DFT results

hP16-WB3, compare: structure
functional: BEEF-vdW
formation energy in BEEF-vdW: -0.282 eV per atom
spread of the formation energy over BEEF-vdW's ensemble: 0.042 eV per atom
spread of the energy above the lower structure in its try's report: 2 meV per atom
share of the ensemble in which it lies below the lower structure in its try's report: 0.00 %

monoclinic ZrTaGa4 (space group C2/m), compare: mixture
functional: BEEF-vdW
formation energy in BEEF-vdW: -0.321 eV per atom
spread of the formation energy over BEEF-vdW's ensemble: 0.120 eV per atom
spread of the energy above the mixture of its competing phases: 7 meV per atom
share of the ensemble in which it lies below the mixture of its competing phases: 0.00 %

Nb2MoGe (space group P42/mmc), compare: mixture
functional: BEEF-vdW
formation energy in BEEF-vdW: -0.276 eV per atom
spread of the formation energy over BEEF-vdW's ensemble: 0.104 eV per atom
spread of the energy above the mixture of its competing phases: 39 meV per atom
share of the ensemble in which it lies below the mixture of its competing phases: 6 %

tetragonal Ti2Fe4AlSb (space group P4/mmm), compare: mixture
functional: BEEF-vdW
formation energy in BEEF-vdW: -0.361 eV per atom
spread of the formation energy over BEEF-vdW's ensemble: 0.067 eV per atom
spread of the energy above the mixture of its competing phases: 57 meV per atom
share of the ensemble in which it lies below the mixture of its competing phases: 93 %